Calculated properties

According to r²SCAN, Hf2TiPt4Sb4 (I-42m) has a vibrational Helmholtz free energy at 50 K of 26 meV per atom, a vibrational Helmholtz free energy at 100 K of 21 meV per atom, a vibrational Helmholtz free energy at 200 K of 0.0 meV per atom, a vibrational Helmholtz free energy at 298 K of -33 meV per atom, a vibrational Helmholtz free energy at 600 K of -178 meV per atom and a vibrational Helmholtz free energy at 1000 K of -430 meV per atom. At the r²SCAN level, Ba2CaF8 (Cm) shows a vibrational Helmholtz free energy at 50 K of 36 meV per atom, a vibrational Helmholtz free energy at 100 K of 33 meV per atom, a vibrational Helmholtz free energy at 200 K of 16 meV per atom, a vibrational Helmholtz free energy at 298 K of -12 meV per atom, a vibrational Helmholtz free energy at 600 K of -137 meV per atom and a vibrational Helmholtz free energy at 1000 K of -362 meV per atom. At the r²SCAN level, Mg4As2O (I4/mmm) shows a vibrational Helmholtz free energy at 50 K of 43 meV per atom, a vibrational Helmholtz free energy at 100 K of 40 meV per atom, a vibrational Helmholtz free energy at 200 K of 26 meV per atom, a vibrational Helmholtz free energy at 298 K of 2 meV per atom, a vibrational Helmholtz free energy at 600 K of -111 meV per atom and a vibrational Helmholtz free energy at 1000 K of -321 meV per atom. According to r²SCAN, copper(II) niobate (CuNb2O6) (P-1) has a vibrational Helmholtz free energy at 50 K of 70 meV per atom, a vibrational Helmholtz free energy at 100 K of 69 meV per atom, a vibrational Helmholtz free energy at 200 K of 60 meV per atom, a vibrational Helmholtz free energy at 298 K of 44 meV per atom, a vibrational Helmholtz free energy at 600 K of -40 meV per atom and a vibrational Helmholtz free energy at 1000 K of -207 meV per atom. At the r²SCAN+rVV10 level, diindium trisulfide (In2S3) (P6_1) shows a vibrational Helmholtz free energy at 50 K of 35 meV per atom, a vibrational Helmholtz free energy at 100 K of 31 meV per atom, a vibrational Helmholtz free energy at 200 K of 12 meV per atom, a vibrational Helmholtz free energy at 298 K of -18 meV per atom, a vibrational Helmholtz free energy at 600 K of -150 meV per atom and a vibrational Helmholtz free energy at 1000 K of -384 meV per atom. At the r²SCAN level, BaBi2O6 (Fddd) shows a vibrational Helmholtz free energy at 50 K of 56 meV per atom, a vibrational Helmholtz free energy at 100 K of 53 meV per atom, a vibrational Helmholtz free energy at 200 K of 39 meV per atom, a vibrational Helmholtz free energy at 298 K of 17 meV per atom, a vibrational Helmholtz free energy at 600 K of -89 meV per atom and a vibrational Helmholtz free energy at 1000 K of -285 meV per atom. At the r²SCAN level, LiH2PO3 (Pna21) shows a vibrational Helmholtz free energy at 50 K of 145 meV per atom, a vibrational Helmholtz free energy at 100 K of 144 meV per atom, a vibrational Helmholtz free energy at 200 K of 137 meV per atom, a vibrational Helmholtz free energy at 298 K of 126 meV per atom, a vibrational Helmholtz free energy at 600 K of 65 meV per atom and a vibrational Helmholtz free energy at 1000 K of -59 meV per atom. According to r²SCAN, Na2S4O6·2H2O (C2) has a vibrational Helmholtz free energy at 50 K of 128 meV per atom, a vibrational Helmholtz free energy at 100 K of 126 meV per atom, a vibrational Helmholtz free energy at 200 K of 115 meV per atom, a vibrational Helmholtz free energy at 298 K of 97 meV per atom, a vibrational Helmholtz free energy at 600 K of 13 meV per atom and a vibrational Helmholtz free energy at 1000 K of -148 meV per atom. At the r²SCAN level, CsTe2O6 (R-3m) shows a vibrational Helmholtz free energy at 50 K of 60 meV per atom, a vibrational Helmholtz free energy at 100 K of 57 meV per atom, a vibrational Helmholtz free energy at 200 K of 45 meV per atom, a vibrational Helmholtz free energy at 298 K of 24 meV per atom, a vibrational Helmholtz free energy at 600 K of -76 meV per atom and a vibrational Helmholtz free energy at 1000 K of -264 meV per atom. At the r²SCAN level, BaAg2SiSeS3 (P1) shows a vibrational Helmholtz free energy at 50 K of 32 meV per atom, a vibrational Helmholtz free energy at 100 K of 26 meV per atom, a vibrational Helmholtz free energy at 200 K of 2 meV per atom, a vibrational Helmholtz free energy at 298 K of -32 meV per atom, a vibrational Helmholtz free energy at 600 K of -180 meV per atom and a vibrational Helmholtz free energy at 1000 K of -433 meV per atom. At the r²SCAN+U level, ZnMn4O8 (R-3m) shows a vibrational Helmholtz free energy at 50 K of 71 meV per atom, a vibrational Helmholtz free energy at 100 K of 70 meV per atom, a vibrational Helmholtz free energy at 200 K of 63 meV per atom, a vibrational Helmholtz free energy at 298 K of 49 meV per atom, a vibrational Helmholtz free energy at 600 K of -28 meV per atom and a vibrational Helmholtz free energy at 1000 K of -185 meV per atom. According to r²SCAN+U, Mg2MnTaO6 (P1) has a vibrational Helmholtz free energy at 50 K of 71 meV per atom, a vibrational Helmholtz free energy at 100 K of 70 meV per atom, a vibrational Helmholtz free energy at 200 K of 63 meV per atom, a vibrational Helmholtz free energy at 298 K of 49 meV per atom, a vibrational Helmholtz free energy at 600 K of -28 meV per atom and a vibrational Helmholtz free energy at 1000 K of -185 meV per atom. At the r²SCAN level, MgBe2N2 (P-3m1) shows a vibrational Helmholtz free energy at 50 K of 105 meV per atom, a vibrational Helmholtz free energy at 100 K of 104 meV per atom, a vibrational Helmholtz free energy at 200 K of 102 meV per atom, a vibrational Helmholtz free energy at 298 K of 96 meV per atom, a vibrational Helmholtz free energy at 600 K of 49 meV per atom and a vibrational Helmholtz free energy at 1000 K of -65 meV per atom. According to r²SCAN, Al5As3S3 (Pmm2) has a vibrational Helmholtz free energy at 50 K of 48 meV per atom, a vibrational Helmholtz free energy at 100 K of 45 meV per atom, a vibrational Helmholtz free energy at 200 K of 32 meV per atom, a vibrational Helmholtz free energy at 298 K of 10 meV per atom, a vibrational Helmholtz free energy at 600 K of -97 meV per atom and a vibrational Helmholtz free energy at 1000 K of -298 meV per atom. At the r²SCAN+U level, Zn2Fe3RhO8 (R-3m) shows a vibrational Helmholtz free energy at 50 K of 67 meV per atom, a vibrational Helmholtz free energy at 100 K of 65 meV per atom, a vibrational Helmholtz free energy at 200 K of 58 meV per atom, a vibrational Helmholtz free energy at 298 K of 43 meV per atom, a vibrational Helmholtz free energy at 600 K of -39 meV per atom and a vibrational Helmholtz free energy at 1000 K of -204 meV per atom. At the r²SCAN+U level, HfVSi2O7 (C2) shows a vibrational Helmholtz free energy at 50 K of 87 meV per atom, a vibrational Helmholtz free energy at 100 K of 86 meV per atom, a vibrational Helmholtz free energy at 200 K of 78 meV per atom, a vibrational Helmholtz free energy at 298 K of 65 meV per atom, a vibrational Helmholtz free energy at 600 K of -8 meV per atom and a vibrational Helmholtz free energy at 1000 K of -157 meV per atom. According to r²SCAN+U, Ba3NiSn2O9 (P-3m1) has a vibrational Helmholtz free energy at 50 K of 50 meV per atom, a vibrational Helmholtz free energy at 100 K of 47 meV per atom, a vibrational Helmholtz free energy at 200 K of 35 meV per atom, a vibrational Helmholtz free energy at 298 K of 14 meV per atom, a vibrational Helmholtz free energy at 600 K of -90 meV per atom and a vibrational Helmholtz free energy at 1000 K of -286 meV per atom. According to r²SCAN, Ag2PO4 (I4/mmm) has a vibrational Helmholtz free energy at 50 K of 69 meV per atom, a vibrational Helmholtz free energy at 100 K of 64 meV per atom, a vibrational Helmholtz free energy at 200 K of 48 meV per atom, a vibrational Helmholtz free energy at 298 K of 25 meV per atom, a vibrational Helmholtz free energy at 600 K of -83 meV per atom and a vibrational Helmholtz free energy at 1000 K of -280 meV per atom. According to r²SCAN+U, Na3Co(NO2)6 (R-3) has a vibrational Helmholtz free energy at 50 K of 96 meV per atom, a vibrational Helmholtz free energy at 100 K of 94 meV per atom, a vibrational Helmholtz free energy at 200 K of 83 meV per atom, a vibrational Helmholtz free energy at 298 K of 66 meV per atom, a vibrational Helmholtz free energy at 600 K of -19 meV per atom and a vibrational Helmholtz free energy at 1000 K of -182 meV per atom. According to r²SCAN+U, Bi6CoO8(SO4)2 (C2) has a vibrational Helmholtz free energy at 50 K of 67 meV per atom, a vibrational Helmholtz free energy at 100 K of 64 meV per atom, a vibrational Helmholtz free energy at 200 K of 49 meV per atom, a vibrational Helmholtz free energy at 298 K of 27 meV per atom, a vibrational Helmholtz free energy at 600 K of -76 meV per atom and a vibrational Helmholtz free energy at 1000 K of -267 meV per atom. According to r²SCAN, MgSn2O5 (Cmcm) has a vibrational Helmholtz free energy at 50 K of 70 meV per atom, a vibrational Helmholtz free energy at 100 K of 69 meV per atom, a vibrational Helmholtz free energy at 200 K of 61 meV per atom, a vibrational Helmholtz free energy at 298 K of 46 meV per atom, a vibrational Helmholtz free energy at 600 K of -36 meV per atom and a vibrational Helmholtz free energy at 1000 K of -199 meV per atom. According to r²SCAN+rVV10, CsAg2I3 (Pnma) has a vibrational Helmholtz free energy at 50 K of 9 meV per atom, a vibrational Helmholtz free energy at 100 K of -4 meV per atom, a vibrational Helmholtz free energy at 200 K of -46 meV per atom, a vibrational Helmholtz free energy at 298 K of -100 meV per atom, a vibrational Helmholtz free energy at 600 K of -310 meV per atom and a vibrational Helmholtz free energy at 1000 K of -649 meV per atom. According to r²SCAN+U, groutite (manganese(III) oxide hydroxide) has a vibrational Helmholtz free energy at 50 K of 129 meV per atom, a vibrational Helmholtz free energy at 100 K of 129 meV per atom, a vibrational Helmholtz free energy at 200 K of 124 meV per atom, a vibrational Helmholtz free energy at 298 K of 113 meV per atom, a vibrational Helmholtz free energy at 600 K of 52 meV per atom and a vibrational Helmholtz free energy at 1000 K of -77 meV per atom. At the r²SCAN level, CdSeO4 (Pmn21) shows a vibrational Helmholtz free energy at 50 K of 68 meV per atom, a vibrational Helmholtz free energy at 100 K of 66 meV per atom, a vibrational Helmholtz free energy at 200 K of 53 meV per atom, a vibrational Helmholtz free energy at 298 K of 32 meV per atom, a vibrational Helmholtz free energy at 600 K of -66 meV per atom and a vibrational Helmholtz free energy at 1000 K of -251 meV per atom. At the r²SCAN+U level, trirutile cobalt(II) tantalate shows a vibrational Helmholtz free energy at 50 K of 67 meV per atom, a vibrational Helmholtz free energy at 100 K of 65 meV per atom, a vibrational Helmholtz free energy at 200 K of 56 meV per atom, a vibrational Helmholtz free energy at 298 K of 39 meV per atom, a vibrational Helmholtz free energy at 600 K of -49 meV per atom and a vibrational Helmholtz free energy at 1000 K of -220 meV per atom. At the r²SCAN+U+rVV10 level, Cs3Cr2Br9 (P6_3/mmc) shows a vibrational Helmholtz free energy at 50 K of 19 meV per atom, a vibrational Helmholtz free energy at 100 K of 11 meV per atom, a vibrational Helmholtz free energy at 200 K of -19 meV per atom, a vibrational Helmholtz free energy at 298 K of -61 meV per atom, a vibrational Helmholtz free energy at 600 K of -233 meV per atom and a vibrational Helmholtz free energy at 1000 K of -521 meV per atom. According to r²SCAN, δ-AuSn (P63/mmc) has a vibrational Helmholtz free energy at 50 K of 14 meV per atom, a vibrational Helmholtz free energy at 100 K of 5 meV per atom, a vibrational Helmholtz free energy at 200 K of -29 meV per atom, a vibrational Helmholtz free energy at 298 K of -75 meV per atom, a vibrational Helmholtz free energy at 600 K of -260 meV per atom and a vibrational Helmholtz free energy at 1000 K of -566 meV per atom. According to r²SCAN+U, InAlCr2O6 (R3) has a vibrational Helmholtz free energy at 50 K of 77 meV per atom, a vibrational Helmholtz free energy at 100 K of 76 meV per atom, a vibrational Helmholtz free energy at 200 K of 71 meV per atom, a vibrational Helmholtz free energy at 298 K of 59 meV per atom, a vibrational Helmholtz free energy at 600 K of -10 meV per atom and a vibrational Helmholtz free energy at 1000 K of -157 meV per atom. According to r²SCAN+rVV10, Ba4SeS3 (Cmmm) has a vibrational Helmholtz free energy at 50 K of 22 meV per atom, a vibrational Helmholtz free energy at 100 K of 16 meV per atom, a vibrational Helmholtz free energy at 200 K of -9 meV per atom, a vibrational Helmholtz free energy at 298 K of -46 meV per atom, a vibrational Helmholtz free energy at 600 K of -203 meV per atom and a vibrational Helmholtz free energy at 1000 K of -470 meV per atom. According to r²SCAN, monazite-type lanthanum orthovanadate has a vibrational Helmholtz free energy at 50 K of 69 meV per atom, a vibrational Helmholtz free energy at 100 K of 67 meV per atom, a vibrational Helmholtz free energy at 200 K of 56 meV per atom, a vibrational Helmholtz free energy at 298 K of 37 meV per atom, a vibrational Helmholtz free energy at 600 K of -55 meV per atom and a vibrational Helmholtz free energy at 1000 K of -233 meV per atom. At the r²SCAN+rVV10 level, rubidium germanium tribromide (RbGeBr3) (Pna2_1) shows a vibrational Helmholtz free energy at 50 K of 14 meV per atom, a vibrational Helmholtz free energy at 100 K of 4 meV per atom, a vibrational Helmholtz free energy at 200 K of -32 meV per atom, a vibrational Helmholtz free energy at 298 K of -79 meV per atom, a vibrational Helmholtz free energy at 600 K of -270 meV per atom and a vibrational Helmholtz free energy at 1000 K of -582 meV per atom. At the r²SCAN level, In2TeO6 (P321) shows a vibrational Helmholtz free energy at 50 K of 70 meV per atom, a vibrational Helmholtz free energy at 100 K of 69 meV per atom, a vibrational Helmholtz free energy at 200 K of 60 meV per atom, a vibrational Helmholtz free energy at 298 K of 44 meV per atom, a vibrational Helmholtz free energy at 600 K of -39 meV per atom and a vibrational Helmholtz free energy at 1000 K of -204 meV per atom.